formula	system	functional	remark	result
formation of the SSCl⁺/Cl⁻ ion pair in electron collisions with free S2Cl2 molecules	parent molecule: disulfur dichloride	PBE0-D3(BJ)//ωB97X-D3(BJ)	not checked against measurements	thermochemical threshold energy at 0 K 7.86 eV
amorphous InGaZnO4 of low density (5.53 g/cm³)	O atom (bonded to 2 In and 1 Ga at 1.89 to 2.16 Å), defect-free, quenched sample 7	r²SCAN	such values missed their lab check; a learned potential made the glass	quadrupole coupling C_Q of ¹⁷O 5.54 MHz; field-gradient asymmetry η 0.57